Simulation summary

We ran r2SCAN on MgCdV$_{2}$O$_{6}$ [P2$_{1}$/m] and found that its calculated least direct gap is 0.83 eV.

We ran HSE06 on Ba2SrCl6 [P-62m] and found that its calculated least direct gap is 5.65 eV.

We ran HSE06 on SbBr$_{4}$Cl [P-1] and found that its calculated least direct gap is 1.84 eV.

When ZnGaBS4 [I-4] is calculated with HSEsol, the calculated least direct gap is 3.82 eV, the density is 3.55 g/cm³ and the energy above competing phases is -9 meV/atom.

When LiLa(CN2)2 [P21/m] is calculated with r2SCAN, the calculated least direct gap is 3.59 eV.

We ran r2SCAN+U+rVV10 on K$_{2}$Mn$_{3}$I$_{8}$ [R-3m] and found that its calculated least direct gap is 3.23 eV.

When K$_{2}$LiInP$_{2}$ [Ibam] is calculated with HSE06, the calculated least direct gap is 2.11 eV.

When cubic Mg$_{2}$Ge is calculated with HSE06, the calculated least direct gap is 1.79 eV. As measured, it has a smallest direct gap of 1.6 eV (fluorite, Γ15 to Γ1 transition, from optical spectra).

We ran HSE06 on As2TeSe2 [P21/c] and found that its calculated least direct gap is 1.86 eV and its calculated band gap with spin-orbit coupling is 1.61 eV. Experimentally, As2TeSe2 (amorphous) has an optical gap of 1.0 eV (298 K, photon energy where absorption coefficient is about 8 cm-1, optical transmission).

When AgAlGeTe4 [I-4] is calculated with HSEsol, the calculated least direct gap is 1.79 eV, the density is 5.62 g/cm³ and the energy above competing phases is -3 meV/atom.

When Ba$_{2}$Au$_{2}$O$_{5}$ [P4$_{2}$/m] is calculated with PBE, the calculated least direct gap is 0.25 eV.

When CdTeO$_{4}$ [I4$_{1}$md] is calculated with HSE06, the calculated least direct gap is 1.20 eV.

When KRhF$_{4}$ [Cmcm] is calculated with HSE06, the calculated least direct gap is 2.59 eV.

When AsSeI [P21/c] is calculated with HSE06, the calculated least direct gap is 2.12 eV.

When CsV2F6 [P63/mmc] is calculated with r2SCAN+U, the calculated least direct gap is 1.15 eV.

We ran HSE06 on NaAgAl$_{2}$S$_{4}$ [I-4] and found that its calculated least direct gap is 3.83 eV.

When Fe$_{2}$O$_{3}$ [P-1] is calculated with r2SCAN+U, the calculated least direct gap is 1.89 eV. Experiment gives Fe2O3 (corundum, R-3c) a smallest direct gap of 2.58 eV (photoelectrochemical spectral response).

We ran r2SCAN+U on SrNiHf2O6 [C2/m] and found that its calculated least direct gap is 4.10 eV.

When K3CoF6 [P2/m] is calculated with r2SCAN+U, the calculated least direct gap is 2.47 eV.

When Li2ZnGeS4 [Pc] is calculated with HSE06, the calculated least direct gap is 4.02 eV. When it is measured, the band gap is 3.49 eV (β, monoclinic).

When BC$_{4}$N [P3m1] is calculated with r2SCANh, the calculated least direct gap is 5.64 eV and the density is 3.53 g/cm³.

When Ba$_{2}$CdH$_{6}$ [P-3m1] is calculated with HSE06, the calculated least direct gap is 2.40 eV, the density is 4.99 g/cm³ and the energy above competing phases is 24 meV/atom.

When FrCaI$_{3}$ [Pnma] is calculated with HSE06, the calculated least direct gap is 4.94 eV.

When Cs$_{2}$CoAlO$_{4}$ [C2] is calculated with r2SCAN+U, the calculated least direct gap is 1.69 eV.

We ran PBE on NaAlTe$_{2}$ [Pna2$_{1}$] and found that its calculated least direct gap is 2.25 eV.

When BeWN$_{2}$ [P6$_{3}$mc] is calculated with r2SCANh, the calculated least direct gap is 2.02 eV, the calculated band gap with spin-orbit coupling is 1.79 eV, the density is 10.42 g/cm³ and the energy above competing phases is -101 meV/atom.

When Mn2BeSi3 [I41md] is calculated with r2SCAN, the calculated least direct gap is 1.12 eV.

We ran HSE06 on tetragonal CsN$_{3}$ and found that its calculated least direct gap is 5.45 eV.

We ran HSE06 on NaAgHgO$_{2}$ [Cc] and found that its calculated least direct gap is 1.85 eV.

We ran r2SCAN on K2Ba4W2O11 [P1] and found that its calculated least direct gap is 3.80 eV.

We ran r2SCAN+U on manganous carbonate [No. 182] and found that its calculated least direct gap is 3.69 eV.

We ran r2SCAN on NaLaTc$_{2}$O$_{6}$ [Pmn2$_{1}$] and found that its calculated least direct gap is 1.38 eV.